[HSE06 ΔSCF] a-Al2O3 on a-InGaZn4O7, O atom (bonded to 2 Zn at 1.94 to 2.00 Å and 2 In at 2.21 to 2.25 Å; 1.4 Å into the amorphous InGaZn4O7 from the interface) in a stack (remark: atoms' shifts narrowly missed their lab check; one small model of the interface): EB − ⟨EB⟩ for O 1s (average taken inside the amorphous InGaZn4O7) = 0.28 eV